DFT results

We ran DFT (r2SCAN) on CeCu2Si2 in I4/mmm (spin polarization neglected) and found that its incompressibility is 124 GPa. As measured, CeCu2Si2 (I4/mmm) has a bulk modulus of 125 GPa.